Computed values

revPBE+D3 predicts that a sheet of Bi2CdSe4 (lattice fixed to that of PbBi2Se4) has a CBM depth below vacuum of 5.15 eV.
DFT-LDA predicts that bcc bismuth has a compression modulus of 65 GPa. In experiments on Bi (R-3m), the bulk modulus is 31.5 GPa (300 K).
PBE+D3(BJ) predicts that fluorite-type LaH2 (space group Fm-3m) has a mean density of states in a window of roughly ±0.2 eV centred on E_F of 0.318 states/eV per atom and an average band velocity magnitude at E_F of 5.074 10⁵ m/s.
r2SCAN meta-GGA predicts that triclinic Cd4GeN8Si3 (space group P1, No. 1) (lattice fixed to that of Zn4Si3GeN8) has a directional harmonic mean hole mass ⟨1/m_h*⟩⁻¹ of 1.023 m_e.
DFT (PBE) predicts that a sheet of MoO3 (+1% uniaxial strain in its plane, at right angles to a shortest lattice vector) has a strain-induced change in total energy of 0.313 meV per atom.
GFN1-xTB (tight binding) gives SnCSi14 (space group P-42m) a polycrystalline shear modulus in the Voigt-Reuss-Hill approximation of 46.99 GPa, a Young's modulus E in the Hill approximation of 120.9 GPa, a second-order elastic constant C11 of 140.3 GPa, a second-order elastic constant C12 of 71.01 GPa, a second-order elastic constant C13 of 72.15 GPa and a second-order elastic constant C33 of 137.1 GPa.
DFT (PBE) gives rhombohedral BaO2Sr (space group R-3m, No. 166) ((0001) in-plane biaxial strain of -3%) an ε_∞ (isotropic average) of 4.131.
MACE-MPA-0 (machine-learned potential) gives orthorhombic FeMg3O8Si2 (space group Pmc2_1, No. 26) ((001) in-plane biaxial strain of -1%) a V/N of 10.9 Å^3/atom.